First-principles data

Within SevenNet-0 (machine-learned potential), Cd1 Cu2 Se2 Si1 Te2 in C2 is found to have an incompressibility of 48 GPa.